Computed values

Compound	Functional	Remark	Theoretical insulator gap [eV]
amorphous Si0.7Al0.3O1.85 on 4H-SiC	dielectric-dependent PBE0	a learned potential made the glass	8.94
Al0.9Si0.1N1.03/4H-SiC	dielectric-dependent PBE0	a learned potential made the glass	3.73